DFT results

crystal; space group; functional; remark; result
tetragonal Sc2CrN3; I4/mmm; r2SCAN+rVV10; not the ground state; "density of electronic states g(E) within roughly 0.2 eV on either side of the Fermi level 0.064 states/eV per atom; electron spin polarization in an energy window around EF 73.50 %; maximum local spin moment 2.813 μB"
monoclinic Pb3Si2Ge; Cm; DFT (PBEsol); -; volume 29.9 Å^3/atom